crystal, case, functional, remark, harmonic vibrational frequency [cm-1]
"SiO2(101) (α-cristobalite, 4.9 single silanols/nm²)", "band of the bend of OH bonded to Hf and Si (one mode per cell) at the reacting site before the step O-HfBr3* + H2S → O-HfBr2(SH)* + HBr (earlier: HfBr4 binds at O-H and loses Br as HBr), slab model with a cell area of 1.6 nm²", HSE06-D3(BJ), such values missed their lab check in r2SCAN+rVV10, 1131